First-principles data

crystal  space group  case  theory  remark  surface energy [J/m²]
LiCa3RuO6  R-3c, #167  (21-31) surface  DFT-r2SCAN  may be polar  1.3
Ti7GeO16  Pc, #7  (010) surface  DFT-r2SCAN  -  2.1
Hf3TiN2  Amm2, #38  (111) surface  DFT-r2SCAN  -  2.6
Cd2Sn2Sb3P  C2, #5  (31-1) surface  r2SCAN+rVV10  -  0.6
Ti4Ga2AlGe5  I-4m2, #119  (116) surface  DFT-PBEsol  -  1.5
perovskite holmium scandate  -  (001) surface  DFT-r2SCAN  -  1.5
Cs3Mo2Cl9  P63/mmc, #194  (10-11) surface  r2SCAN+U+rVV10  -  0.2
Mn2Pd3  I4/mmm  (105) surface  RPBE  -  1.2
Pd5B  P21/c, #14  (10-2) surface  RPBE  -  1.2
AgZn3InS5  P21, #4  (100) surface  DFT-r2SCAN  -  0.4
Li3LaPt2  C2/m, #12  (001) surface  DFT-r2SCAN  -  0.6
WSe7F48  R-3, #148  (10-14) surface  r2SCAN+rVV10  -  0.1
HfPd5  C2/m  (100) surface  r2SCAN+rVV10  -  1.9
Ag3Sn4Se8  C2/m, #12  (111) surface  r2SCAN+rVV10  -  0.5
Cs16MgHg7I8Br24  Cm, #8  (11-1) surface  DFT-r2SCAN  -  0.1
thortveitite-type indium disilicate  -  (110) surface  r2SCAN+rVV10  -  1.2
Cu6SnGe  Pmm2, #25  (021) surface  DFT-r2SCAN  -  1.0
Pt3TlAs  P4/nmm, #129  (111) surface  r2SCAN+rVV10  -  0.8
ThNi2Ge2  I4/mmm, #139  (105) surface, treated as non-magnetic  DFT-r2SCAN  -  1.4
PrPt2Zn4  P42/mnm, #136  (210) surface  DFT-r2SCAN  -  1.3
Hf5CSb3  P63/mcm, #193  (11-20) surface  DFT-r2SCAN  -  1.1
Th2FeB10  Pbam, #55  (201) surface, treated as non-magnetic  DFT-r2SCAN  -  2.0
Na3Mo2N5  I41, #80  (101) surface  DFT-r2SCAN  -  0.8
Heusler LiPd2Ge  Fm-3m  (221) surface  DFT-r2SCAN  -  1.0
ScTi2N2  P-3m1, #164  (01-11) surface  r2SCAN+rVV10  -  2.0
Fe6CoGe  R-3m, #166  (0001) surface  DFT-r2SCAN  -  2.0
In4Sb3As  P-43m, #215  (331) surface  r2SCAN+rVV10  -  0.7
CsCu4Se3  P4/mmm, #123  (101) surface  DFT-r2SCAN  -  0.2
YOs2SiC  Cmcm, #63  (111) surface  r2SCAN+rVV10  -  2.4
Sc3SiSe2  C2/c, #15  (131) surface  DFT-r2SCAN  -  0.7
Gd3CuO6  P-1, #2  (110) surface  r2SCAN+U  -  1.1
Sc2Ni3P4  P-4m2, #115  (103) surface, treated as non-magnetic  DFT-r2SCAN  -  1.2